Computed values

Y2Sc2AlN5 (Cm, no. 8) by MACE-MPA-0 (machine-learned potential) => bulk modulus B_0 159 GPa
HfSnS2Se2 (P2/m, no. 10) by PET-OMAD-S+D3(BJ) (machine-learned potential) => bulk modulus B_0 43 GPa
Pd3PtGe2Si2 (Pm) by MACE-MPA-0 (machine-learned potential) => bulk modulus B_0 132 GPa
LiCuO2 (C2/m, no. 12) by SevenNet-l3i5 (machine-learned potential) => bulk modulus B_0 88 GPa